Simulation summary

At the HSE06 ΔSCF on r²SCAN+rVV10 geometries level, a C atom (in C6H15O3Si; bonded to 2 H, O and C; one of 3 alike) of the adsorbed product of the step O-H* + Si(OEt)4 → O-Si(OEt)3* + EtOH on α-cristobalite SiO<sub>2</sub>(101) surface with 4.9 single silanol groups per nm² (coverage 0.61 per nm²) (remark: its lab check passed, but had no case like this; the product may have lower forms) shows a C 1s BE (vs. E<sub>vac</sub> of the adsorbate-free surface, one-point calibration to experiment) of 292.25 eV.